DFT results

PdPtGe2 (space group Pmn2_1) by WC → density of states within about 0.4 eV of the Fermi level 0.280 states/eV per atom